Computed values

gaseous Ru(acac)2, name: bis(acetylacetonato)ruthenium; ωB97M-V without VV10//ωB97X-D3(BJ); μ_tot: 0.00 D
the reaction Ru(C6H6)(chd)* → Ru(C6H6)* + chd* on Ru(0001), chd: 1,3-cyclohexadiene; optB88-vdW//rev-vdW-DF2 (remark: the same calculation in rev-vdW-DF2 missed its lab check; the path may rise further; only an estimate, as no saddle converged); intrinsic activation energy of the surface step, from the adsorbed reactant: 1.49 eV; ETS relative to the gas-phase reactant: -0.16 eV
InGaZnO4 quenched into the amorphous state at 270 K ps⁻¹, O atom (bonded to 2 In and 2 Ga; 3.11 Å from the defect) at an O vacancy (charge +2; the missing O was bonded to 1 In, 1 Ga and 2 Zn; nearest metals Zn at 1.6 Å, In at 2.3 Å, Zn at 2.3 Å, Ga at 2.7 Å and In at 3.4 Å); LAK on r2SCAN geometries (remark: such values missed their lab check; a learned potential made the glass; the sign means little, as η is near 1); ¹⁷O quadrupolar coupling constant C_Q: 1.75 MHz
the reaction cyclo[CH(SiH2)CHCHCHCH]* → cyclo[CH(SiH)CHCHCHCH]* + H* on Ru/Si-terminated CsCl-type RuSi(110); rev-vdW-DF2; length of the breaking Si-H bond in the transition state: 3.62 Å; ν_imag of the transition state (magnitude, slab frozen): 457 cm^-1; net Bader charge of the adsorbate at the transition state: -0.23 e; zero-point energy correction to the forward activation energy: -0.10 eV
organosilicate glass (SiCOH) with CH3/Si = 2/3 (Si27C18O45H54 model), one triplet O2 molecule, at the bottleneck in one periodic cell, closest contact 2.43 Å between O of the gas and H of the glass, opening centred 1.81 Å from the nearest atom of the undisturbed structure; r2SCAN on r2SCAN+rVV10 geometries (remark: not checked against measurements; the glass is a bond-switching model; the search can miss sites where the gas takes an electron or reacts; what the saddle joins is unconfirmed; the top is approximate, as no saddle converged); overall permeation barrier along the optimal minimum-energy path (MEP) through the glass, referenced to the isolated gas species: 0.32 eV; energy barrier for diffusion along the easiest path through the glass (highest point minus lowest-energy site): 0.41 eV
a free-standing (210) film of 5 cation layers cut from rock salt (Fm-3m) MgO, bare; LDA on r2SCAN+rVV10 geometries (remark: not checked against measurements); surface energy per unit area (mean of both faces): 2.04 J/m²; energy relative to the bulk rock salt (Fm-3m) phase: 999.8 meV per cation; magnitude of the vacuum-level step across the film: 0.00 eV
hexagonal LuCd2 (space group No. 191), orientation-averaged, single crystal, diffuse surface scattering (p = 0); PBEsol + a Boltzmann size-effect model (remark: not checked against measurements; its bulk resistivity comes from a calculation that missed its lab check; the phonons aren't converged; the lattice has imaginary phonons at 295 K in one or more functionals); electrical resistivity at T = 295 K for a square cross-section interconnect line with 5 nm width: 39.2 μΩ cm; electrical resistivity at T = 295 K for a square cross-section interconnect line with 10 nm width: 27.4 μΩ cm; electrical resistivity at T = 295 K for a square cross-section interconnect line with 20 nm width: 21.5 μΩ cm; electrical resistivity at T = 295 K for a square cross-section interconnect line with 50 nm width: 18.2 μΩ cm
gaseous CF3CN, name: trifluoroacetonitrile; ωB97M-V//ωB97X-D3(BJ); N 2p component of the MO hosting the attached electron after geometry relaxation of the anion: 48 %; C 2p component of the MO hosting the attached electron after geometry relaxation of the anion: 26 %; C 2s component of the MO hosting the attached electron after geometry relaxation of the anion: 13 %; added-electron orbital character not attributable to occupied free-atom shells (geometry-optimized anion): 10 %; √⟨r²⟩ of the excess-electron orbital at the anion's equilibrium structure: 1.6 Å
cubic SrTiO3 (space group No. 221), cubic perovskite, (110)[1-10] shear, remaining stress components relaxed; RPBE (remark: the same calculation in r2SCAN missed its lab check; in r2SCAN the structure is unstable, or nearly so, even before it's strained; earlier instabilities weren't tested); ideal shear strength (first maximum of the true stress): 17.6 GPa
SiH3(NiPr2)/hydroxylated m-HfO2(-111), OH density 2.3 nm⁻² terminal and 2.3 nm⁻² bridging, molecular adsorbate, areal density 0.76 nm⁻²; r2SCAN+rVV10; energy cost of deforming the surface to its adsorbed geometry: 0.78 eV; adsorbate strain energy (distortion/interaction analysis): 1.83 eV; interaction energy of the deformed adsorbate and surface: -3.69 eV; nonlocal dispersion contribution to the adsorption energy: -0.58 eV
amorphous InGaO_x (In/Ga = 1/1), Ga atom (bonded to 5 O; to 4 O without the defect; 2.66 Å from the defect) at interstitial H (charge +1; as a hydroxyl; nearest metals In at 2.7 Å, Ga at 2.7 Å, In at 2.7 Å, Ga at 2.8 Å and In at 2.9 Å); DFT (r2SCAN) (remark: such values missed their lab check; a learned potential made the glass; includes a lasting rearrangement of the glass); gallium-71 quadrupolar coupling C_Q: -11.5 MHz; quadrupolar asymmetry: 0.62
amorphous In-Ga-Zn-O (In:Ga:Zn = 1:3:6), O atom (bonded to 2 In, 1 Ga and 1 Zn at 1.85 to 2.32 Å), no defects, quench #1; HSE06 on r2SCAN geometries (remark: such values missed their lab check; a learned potential made the glass); ¹⁷O quadrupolar coupling constant C_Q: 2.38 MHz
slab model of the orthorhombic Pca21 Hf0.5Zr0.5O2 (001) surface (free-standing, 6 cation layers), polar axis c, Hf and Zr in alternate planes, with 2 × (F⁻ added on the positive face and O replaced by F on the negative face) per 26 Å² cell, faces named by its polarization as cut; HSE06 on r2SCAN+rVV10 geometries (remark: not checked against measurements; the film left that phase as it relaxed, and what it became depends on the search); slab excess energy over the bulk crystal and isolated HF and H2O at 0 K, divided by the combined area of both faces: -0.296 J/m²; total energy referenced to the monoclinic (P21/c) bulk crystal and isolated HF and H2O at T = 0 K: -14.4 meV per cation; vacuum-level shift on going from the negatively to the positively polarised face: 0.01 eV
(3-aminopropyl)triethoxysilane adsorbed on bare β-Mo2N(001), molecular adsorbate, areal density 0.69 nm⁻²; vdW-DF2 (remark: the same calculation in r2SCAN+rVV10 missed its lab check; the surface is metastable, as it has a lower form); adsorption energy, defined as E(adsorbate/surface) − E(surface) − E(free adsorbate): -2.13 eV
crystalline Ga2Br6, molecular solid crystallizing in P21/c, primitive cell containing 2 formula units; PBE0-D4//rev-vdW-DF2 (remark: the same calculation in rev-vdW-DF2 missed its lab check on differences between like compounds; melting and decomposition are ignored; a very soft mode may overstate the entropy and pressure); log10 vapour pressure (Pa) at 25 °C: -3.8; log10 vapour pressure (Pa) at 50 °C: -2.3; log10 vapour pressure (Pa) at 100 °C: -0.1; log10 vapour pressure (Pa) at 150 °C: 1.7; sublimation temperature T_sub at a vapour pressure of 1 mmHg: 437 K
cubic PtAl2 (space group No. 225), H bound to the Pt vacancy, hydrogen absorbed from gaseous H2 at a site bordered by 2 Al, counting the cost of creating the vacancy by moving one Pt to its elemental phase; DFT (r2SCAN) (remark: not checked against measurements); dissolution energy neglecting zero-point vibrations: 3.91 eV; ZPE-corrected solution energy: 3.93 eV
AlCl3(ads) on a-SiO2, OH site density 4.1 /nm², molecular adsorbate, areal density 0.69 nm⁻²; ωB97M-V//r2SCAN+rVV10 (remark: the same calculation in r2SCAN+rVV10 missed its lab check; one small patch, and a learned potential made the glass; counts from the monomer, though the vapour can be largely dimers; the surface is metastable, as it has a lower form); adsorption energy, defined as E(adsorbate/surface) − E(surface) − E(free adsorbate): -1.76 eV
cubic Lu4Rh7Ge6 (space group No. 229), after r2SCAN structural relaxation; DFT (r2SCAN); mean Fermi velocity vF: 3.75 ×10⁵ m/s
SeWS/SWSe bilayer of Janus WSSe in the AbA BcB configuration, stacking sequence read from the bottom up, capital letters denote anions; rev-vdW-DF2 (remark: not checked against measurements); electrostatic potential difference (vacuum above minus vacuum below): -72.9 mV; interlayer shear mode (SM) frequency for rigid layers: 16.6 cm^-1; layer-breathing mode (LBM) frequency for rigid layers: 28.0 cm^-1; splitting between the two highest valence bands at K: 78 meV; difference in mean electrostatic potential at the atomic sites (upper layer minus lower): -72.1 mV
reaction Al(Me-amd)(CH3)2* → Al(CH3)2* + Me-amd* on Al-terminated RuAl(100), Me-amd: N,N'-dimethylacetamidinate; optB88-vdW//rev-vdW-DF2 (remark: the same calculation in rev-vdW-DF2 missed its lab check); intrinsic activation energy of the surface step, from the adsorbed reactant: 0.78 eV; ETS relative to the gas-phase reactant: -1.16 eV
PbSnO3 crystallized in a perovskite lattice, R3c, fully optimized at zero pressure, pseudocubic axes ordered a ≤ b ≤ c, single-domain fixed-cell response at 0 K; DFT (LDA) (remark: not checked against measurements; the cell is polar, so this may be a frozen ferroelectric's response); smallest principal value of the zero-frequency dielectric tensor: 44.8; intermediate principal static dielectric constant: 52.6; maximum principal static relative permittivity: 52.9
amorphous Ga2O3, H atom (neighbours Ga at 1.65 Å (which has 5 O), Ga at 1.81 Å (3 O); nearest O at 2.45 and 2.54 Å) at an O vacancy holding one H (charge 0; as H on metal; the missing O was bonded to 3 Ga; nearest metals Ga at 1.7 Å, Ga at 1.8 Å, Ga at 1.9 Å, Ga at 3.3 Å and Ga at 3.3 Å); HSE06 on r2SCAN geometries (remark: a learned potential made the glass; this form is never the stable one in HSE06); s-orbital spin population in the atom's PAW sphere: 0.024 electrons
interstitial Mn in amorphous SiO2, defect charge 0, ensemble average over cells; DFT (r2SCAN) (remark: a learned potential made the glass); q_Bader(Mn) at the migration saddle: 0.74 e; M_tot (migration transition state): 5 Bohr magnetons; nearest-neighbor distance of Mn at the transition state of migration: 2.14 Å; elastic strain energy of the glass network at the migration transition state: 2.66 eV
gas-phase reaction PdCp2 + H2O → PdCp(OH) + CpH; ωB97M(2)//PBE0-D3(BJ) (remark: not checked against measurements; the saddle lies below the separated products; a ground state's spin is unsure; the barrier from the reactants' complex may be much higher); HTS − ΣH(separated reactants) at 298 K, one step: 127.3 kJ/mol
gas-phase reaction BMeCl2 → BCl2 + Me; a collision-limit estimate on r2SCAN-D4//PBE0-D3(BJ) (remark: not checked against measurements); upper bound on log10(k∞/s⁻¹) at 200 °C: -26.9; upper bound on log10(k∞/s⁻¹) at 300 °C: -19.0; upper bound on log10(k∞/s⁻¹) at 400 °C: -13.4
SiO2 on Si(001), Si dangling bond (backed by three Si, a centre of the Pb family) near the interface, 0.9 Å into the Si from interface 1, total charge +1, reaction: Si-H + H on an anion → bare Si + H2; hybrid DFT (HSE06) (remark: one path at one site in one model; the H2 is bound to the site; may include a change elsewhere in the stack; this method missed its lab check); reverse activation energy: 0.48 eV
gas-phase reaction Te(SiH3)2 → Te(SiH3) + SiH3; a collision-limit estimate on PBE0-D3(BJ) (remark: not checked against measurements; spin-orbit coupling is treated only roughly); upper bound on log10(k∞/s⁻¹) at 200 °C: -11.0; upper bound on log10(k∞/s⁻¹) at 300 °C: -6.0; upper bound on log10(k∞/s⁻¹) at 400 °C: -2.4
a single Ir adatom on graphene; transition-state theory on r2SCAN+rVV10 (remark: this method missed its lab check on barriers; only a scale, as the barrier is under 3 kT); k_hop per path along the easiest direction (T = 100 °C): 7.8e+10 s⁻¹; k_hop per path along the easiest direction (T = 250 °C): 1.7e+11 s⁻¹; k_hop per path along the easiest direction (T = 400 °C): 2.7e+11 s⁻¹
gas-phase reaction Mo(NEtMe)5 → Mo(NHMe)(NEtMe)4 + C2H4; transition-state theory on r2SCAN-D4//PBE0-D3(BJ) (remark: not checked against measurements); log10 of the high-pressure-limit rate constant in s⁻¹ at 200 °C: -14.8; log10 of the high-pressure-limit rate constant in s⁻¹ at 300 °C: -10.0; log10 of the high-pressure-limit rate constant in s⁻¹ at 400 °C: -6.6
polar orthorhombic (Pca21) Hf0.5Zr0.5O2 with Y on 12.5% of the cation sites and compensating vacancies on 3.12% of the O sites, (111) film at +2% biaxial strain, one quasi-random Hf14Zr14Y4O62 cell, single domain, axis 1 the long one and 3 along the polarization as counted from fluorite; DFT-PBEsol (remark: not checked against measurements; the polar phase is strongly distorted); elastic stiffness constant C44: 63 GPa; elastic stiffness constant C55: 47 GPa; elastic stiffness constant C66: 68 GPa
hexagonal LaPt2B (space group No. 180), after r2SCAN structural relaxation; DFT-PBEsol; mean Fermi velocity vF: 4.18 ×10⁵ m/s
bare Mo(110) surface, C atom (bonded to 3 H and N; one of 8 alike) of intact adsorbed Ti(NMe2)4, coverage 0.89 × 10¹⁴ cm⁻²; PBEsol ΔSCF on r2SCAN+rVV10 geometries (remark: not checked against measurements; the hole is probably overscreened in this small cell; a charge-transfer final state, so the main line may lie higher); C 1s BE shift vs. C bonded to 3 H and N in Ti(NMe2)4(g) (adsorbate-free surface WF added): 0.07 eV